Calculated properties

[HSE06] MgO, gallium-fluorine pair (Ga_{Mg}–F_{O}), charge +1, spin 1/2, about C4v symmetry, nucleus: O with 6 Mg at 2.07 to 2.14 Å, 3.67 Å from the atom with the most spin, mean of 4 alike (remark: this charge is never the stable one): integrated p spin density inside the atomic PAW sphere = 0.001 electrons
[HSE06] monoclinic HfO2, silicon-silicon pair (Si_{Hf}–Si_{Hf}), charge -1, spin 1/2, about C1 symmetry, nucleus: O with 1 Si at 1.70 Å and 2 Hf at 2.11 to 2.15 Å, 1.7 Å from the atom with the most spin (remark: this charge is never the stable one): integrated p spin density inside the atomic PAW sphere = 0.036 electrons
[HSE06] rutile GeO2 in P4_2/mnm, vacancy-nitrogen pair (V_{O}–N_{O}), charge 0, spin 1/2, about C2v symmetry, nucleus: O with 3 Ge at 1.88 to 1.92 Å, 3.52 Å from the atom with the most spin, mean of 2 alike (remark: this charge is never the stable one): integrated p spin density inside the atomic PAW sphere = 0.012 electrons
[HSE06] ZrSiO4 in I4_1/amd, vacancy-nitrogen pair (V_{O}–N_{O}), charge +2, spin 1/2, about Cs symmetry, nucleus: O with 1 Si at 1.63 Å and 2 Zr at 2.10 to 2.37 Å, 2.94 Å from the atom with the most spin, mean of 2 alike: integrated p spin density inside the atomic PAW sphere = 0.011 electrons
[HSE06] BN in F-43m, C on B's site next to C on B's site, charge -1, spin 1/2, about C1 symmetry, nucleus: N with 3 B at 1.47 to 1.49 Å, 1.95 Å from the atom with the most spin (remark: this charge is never the stable one): integrated p spin density inside the atomic PAW sphere = 0.188 electrons
[HSE06] beta-Si3N4, substitutional rhenium impurity at the silicon site (Re_{Si}), charge +2, spin 1/2, about Cs symmetry, nucleus: N with 2 Si at 1.79 Å and 1 Re at 1.87 Å, 1.87 Å from the atom with the most spin: integrated p spin density inside the atomic PAW sphere = 0.108 electrons
[HSE06] monoclinic Ga2O3, oxygen-hafnium pair (O_{i}–Hf_{Ga}), charge 0, spin 1/2, on the Ga site with 6 O at a mean 2.00 Å, about C1 symmetry, nucleus: O with 1 Ga at 2.00 Å, 2 O at 2.05 to 2.20 Å and 1 Hf at 2.08 Å, part of the defect and with the most spin (remark: this charge is never the stable one): integrated p spin density inside the atomic PAW sphere = 0.563 electrons
[HSE06] AlN, silicon-oxygen pair (Si_{Al}–O_{N}), charge -1, spin 1/2, about Cs symmetry, nucleus: N with 3 Al at 1.88 to 1.91 Å and 1 Si at 1.96 Å, 1.96 Å from the atom with the most spin, mean of 2 alike: integrated p spin density inside the atomic PAW sphere = 0.025 electrons
[HSE06] GaN, manganese-lithium pair (Mn_{Ga}–Li_{Ga}), charge +1, spin 1/2, about Cs symmetry, nucleus: N with 3 Ga at 1.94 Å, 5.13 Å from the atom with the most spin (remark: the ground state is unsure; may not be the lowest state of this charge; may be spin-contaminated): integrated p spin density inside the atomic PAW sphere = -0.518 electrons
[HSE06] monoclinic ZrO2 in P21/c, Co on Zr's site, charge +2, spin 5/2, about C1 symmetry, nucleus: O with 3 Zr at 2.15 to 2.23 Å, 2.93 Å from the atom with the most spin (remark: a lower, rearranged state exists; the ground state is unsure): integrated p spin density inside the atomic PAW sphere = 0.654 electrons
[HSE06] alpha-Al2O3 in R-3c, Ga on Al's site next to N on O's site, charge 0, spin 1/2, about C1 symmetry, nucleus: O with 4 Al at 1.86 to 1.97 Å, 2.83 Å from the atom with the most spin: integrated p spin density inside the atomic PAW sphere = 0.011 electrons
[HSE06] HfSiO4 in I4_1/amd, hydrogen-titanium pair (H_{i}–Ti_{Hf}), charge 0, spin 1/2, about C1 symmetry, nucleus: O with 1 Si at 1.61 Å, 1 Ti at 2.09 Å and 1 Hf at 2.21 Å, 2.09 Å from the atom with the most spin: integrated p spin density inside the atomic PAW sphere = 0.004 electrons